{"compound": "Al3GaN6Y2", "space_group": "P4mm", "system": "at 5 GPa", "method": "HLE17", "calculated band-gap energy [eV]": 0.00}
{"compound": "AgCuPdS4", "space_group": "Imma", "method": "WC", "remark": "doubtful: it includes the strain energy of another functional's geometry", "formation enthalpy [eV per atom]": -0.15}
{"compound": "Fe5RhPt2", "space_group": "I4/mmm", "method": "MACE-MPA-0 (machine-learned potential)", "volume [Å^3/atom]": 13.5}
{"compound": "Ni6In2SnSb", "space_group": "Pmm2", "method": "PET-OMat-S (machine-learned potential)", "remark": "without LO-TO splitting", "highest Γ-point phonon frequency [cm⁻¹]": 291}
{"compound": "CoFe3Ni7Pt", "space_group": "Pmmm", "system": "-1% biaxial strain in the (001) plane", "method": "GGA-PBEsol", "magnetization M [μB/atom]": 1.26}
{"compound": "NbMoSeTe3", "space_group": "P-6m2", "system": "-2.25% uniaxial strain along [1-100]", "method": "HSE", "calculated band-gap energy [eV]": 0.00}
{"compound": "HfO10SnW2", "space_group": "Cm", "method": "evGW@r²SCAN", "calculated band-gap energy [eV]": 2.28}
{"compound": "Fe2MnNi", "space_group": "P4/mmm", "system": "+1.6% biaxial strain in the (001) plane", "method": "HSE12s", "magnetization M [μB/atom]": 2.63}
{"compound": "Cd5Se7Zn2", "space_group": "R3m", "method": "Stillinger-Weber (force field)", "remark": "without LO-TO splitting", "highest Γ-point phonon frequency [cm⁻¹]": 312}
{"compound": "Cl6NiSr", "space_group": "R-3", "method": "HSE", "theoretical density [g/cm³]": 2.972, "mean nearest-neighbor separation [Å]": 2.310, "unit-cell edge length a [Å]": 6.307, "unit-cell parameter c [Å]": 17.46, "mean distance between the Cl site and its first-shell neighbors [Å]": 2.213}
{"compound": "HfO4V", "space_group": "C2/m", "system": "+2.4% biaxial strain in the (001) plane", "method": "mBEEF", "magnetization M [μB/atom]": 0.17}
{"compound": "PtS3SnTe", "space_group": "P3m1", "method": "LDA", "volume [Å^3/atom]": 21.2}
{"compound": "Cu6Ni", "space_group": "C2/m", "system": "+0.75% uniaxial strain along [010]", "method": "SevenNet-l3i5 (machine-learned potential)", "volume [Å^3/atom]": 11.7}
{"compound": "AlCoNi5", "space_group": "I4mm", "method": "r²SCAN", "unit-cell edge length a [Å]": 2.534, "unit-cell parameter c [Å]": 23.79, "theoretical density [g/cm³]": 8.248, "mean nearest-neighbor separation [Å]": 2.458}
{"compound": "HfS3SnTe", "space_group": "P3m1", "method": "RPA@r²SCAN", "formation enthalpy [eV per atom]": -1.02}
{"compound": "C12H14N2O2Te4", "space_group": "P21/c", "method": "DSH+SOC", "calculated E_g^dir [eV]": 1.955}
{"compound": "MnRh2Se6", "space_group": "C2/m", "method": "GGA-PBEsol", "calculated band-gap energy [eV]": 0.00}
{"compound": "GaIn4Sb6Sc", "space_group": "Pmm2", "method": "HSE", "calculated E_g^dir [eV]": 0.786}
{"compound": "spinel ZnGa2O4", "space_group": "Fd-3m", "system": "+1.6% uniaxial strain along [001]", "method": "GGA-PBEsol", "volume [Å^3/atom]": 10.4}
{"compound": "PuTl3", "space_group": "Pm-3m", "system": "+4.5% biaxial strain in the (111) plane", "method": "HSE", "magnetization M [μB/atom]": 0.00}
{"compound": "Co3Sc2Zr", "space_group": "P4/mmm", "method": "r²SCAN", "remark": "doubtful", "v_t (polycrystal) [km s⁻¹]": 3.335, "θ_D from the mean sound velocity [K]": 438.0}
{"compound": "AlCoPtTi", "space_group": "F-43m", "method": "r²SCAN+rVV10", "θ_D from the mean sound velocity [K]": 424.3}
{"compound": "KNaO6Ta2", "space_group": "Amm2", "system": "at 7.5 GPa", "method": "GGA-PBEsol", "volume [Å^3/atom]": 12.1}
{"compound": "SmAg2Ge2", "space_group": "I4/mmm", "system": "+2% biaxial strain in the (001) plane, other dimensions held", "method": "GGA-PBEsol", "electronic DOS in a window of about ±0.2 eV centered on the Fermi energy [states/eV per atom]": 2.404, "electron spin polarization in an energy window around E_F [%]": 88.08, "highest spin moment of any atom [μ_B]": 5.438, "energy relative to the unstrained structure [meV per atom]": 7.612, "average of the two in-plane principal stresses (tension taken as positive) [GPa]": 3.198}